## elementary step OBO* + * → BO* + O* on Ir(111)
RPBE//rev-vdW-DF2 results
barrier height from the adsorbed reactant to the transition state: 1.62 eV

## reaction Ru(C2H5)(Cp)* → Ru(C2H5)* + (Cp)* on Ru(10-11)
optB88-vdW//rev-vdW-DF2 results
remark: the same calculation in rev-vdW-DF2 missed its lab check; the barrier may be far too high, as the path may not begin at the reactant's lowest pose
barrier height from the adsorbed reactant to the transition state: 0.72 eV

## Rh(CH2CHCH2)(CO)2* dissociation into Rh(CH2CHCH2)(CO)* and CO* on Rh(211)
RPBE//rev-vdW-DF2 results
barrier height from the adsorbed reactant to the transition state: 0.05 eV
transition-state level on the energy profile, with the gas-phase reactant as zero: -2.25 eV

## elementary step Ni(CH3C(O)CHC(CH2)O)(acac)_ad → Ni(acac)_ad + CH3C(O)CHC(CH2)O_ad on the Ni/Si-terminated (111) face of NiSi, acac: acetylacetonate
RPBE//rev-vdW-DF2 results
remark: close to its periodic image, so may depend on the cell's size; the surface itself rearranges; the barrier may be too low, as DFT didn't follow the whole path
barrier height from the adsorbed reactant to the transition state: 0.44 eV